DFT results

| Crystal | Space group | Theory | Result |
|---|---|---|---|
| KNaLiRhH6 | F-43m | GGA-PBEsol | shear modulus (Hill average) 24.84 GPa; Young's modulus (Hill average) 61.10 GPa; highest zone-centre vibration of the computed cell 1861 cm⁻¹; energy of mixing from Na2LiRhH6 and K2LiRhH6 in the Fm-3m structure 12.91 meV/atom; Poisson's ratio (Hill average) 0.230; longitudinal speed of sound in a polycrystal 5.015 km/s |
| Y2VAsO8 | I-4m2 | PET-OMAD-S (machine-learned potential) | shear modulus (Hill average) 53.40 GPa; Young's modulus (Hill average) 141.3 GPa; highest zone-centre vibration of the computed cell 881.3 cm⁻¹; energy of mixing from YVO4 and YAsO4 in the I41/amd structure -1.308 meV/atom; Poisson's ratio (Hill average) 0.323; longitudinal speed of sound in a polycrystal 6.711 km/s |
| La4Bi2AsN2 | C2/m | GGA-PBEsol | shear modulus (Hill average) 19.64 GPa; Young's modulus (Hill average) 50.16 GPa; Poisson's ratio (Hill average) 0.277; longitudinal speed of sound in a polycrystal 3.098 km/s; transverse speed of sound in a polycrystal 1.721 km/s; elastic Debye temperature 183.8 K |
| FeCo3Ni12 | Amm2 | SevenNet-0 (machine-learned potential) | shear modulus (Hill average) 70.04 GPa; Young's modulus (Hill average) 188.7 GPa; highest zone-centre vibration of the computed cell 311.5 cm⁻¹; energy of mixing from CoNi3 and FeNi3 in the I4/mmm structure 3.340 meV/atom; Poisson's ratio (Hill average) 0.347; longitudinal speed of sound in a polycrystal 5.793 km/s |
| Ta3NbAs2P2 | Cm | PET-MAD-S 1.6 (machine-learned potential) | shear modulus (Hill average) 104.0 GPa; Young's modulus (Hill average) 258.3 GPa; highest zone-centre vibration of the computed cell 380.9 cm⁻¹; energy of mixing from Nb2AsP and Ta2AsP in the Cm structure 0.094 meV/atom; Poisson's ratio (Hill average) 0.242; longitudinal speed of sound in a polycrystal 5.365 km/s |
| Mn2Fe2PdNi3 | P4/mmm | PET-OMat-S (machine-learned potential) | shear modulus (Hill average) 63.68 GPa; Young's modulus (Hill average) 167.2 GPa; elastic constant C11 239.2 GPa; elastic constant C12 54.25 GPa; elastic constant C13 141.7 GPa; elastic constant C33 212.8 GPa |
| ordered In0.2Ga0.8Sb | I-4 | MACE-MPA-0 (machine-learned potential) | shear modulus (Hill average) 23.91 GPa; Young's modulus (Hill average) 61.40 GPa; elastic constant C11 73.30 GPa; elastic constant C12 30.73 GPa; elastic constant C13 37.93 GPa; elastic constant C33 66.85 GPa |
| Ti3AlO | Cmcm | SevenNet-0 (machine-learned potential) | shear modulus (Hill average) 38.72 GPa; Young's modulus (Hill average) 105.0 GPa; highest zone-centre vibration of the computed cell 393.1 cm⁻¹; Poisson's ratio (Hill average) 0.356; longitudinal speed of sound in a polycrystal 6.260 km/s; transverse speed of sound in a polycrystal 2.961 km/s |
| Cd6Zn4Se2TeS7 | Pm | MACE-MPA-0 (machine-learned potential) | shear modulus (Hill average) 16.25 GPa; Young's modulus (Hill average) 43.79 GPa; highest zone-centre vibration of the computed cell 296.5 cm⁻¹; energy of mixing from Cd3Zn2SeTe4 and Cd3Zn2SeS4 in the R3m structure 27.55 meV/atom; Poisson's ratio (Hill average) 0.348; longitudinal speed of sound in a polycrystal 3.836 km/s |
| MnFePt6Ni | Fmm2 | MACE-MPA-0 (machine-learned potential) | shear modulus (Hill average) 79.12 GPa; Young's modulus (Hill average) 212.2 GPa; highest zone-centre vibration of the computed cell 243.0 cm⁻¹; energy of mixing from Mn2Pt6Ni and Fe2Pt6Ni in the Fmmm structure 5.982 meV/atom; Poisson's ratio (Hill average) 0.341; longitudinal speed of sound in a polycrystal 4.413 km/s |
| Mg5Rh6Te | Cmmm | PET-OMat-S (machine-learned potential) | shear modulus (Hill average) 69.62 GPa; Young's modulus (Hill average) 175.4 GPa; Poisson's ratio (Hill average) 0.260; longitudinal speed of sound in a polycrystal 5.257 km/s; transverse speed of sound in a polycrystal 2.994 km/s; elastic Debye temperature 397.9 K |
| Co2Pt3Ni | P-3m1 | PET-OMat-S (machine-learned potential) | shear modulus (Hill average) 90.72 GPa; Young's modulus (Hill average) 237.1 GPa; elastic constant C11 362.9 GPa; elastic constant C12 147.0 GPa; elastic constant C13 117.7 GPa; elastic constant C33 349.8 GPa |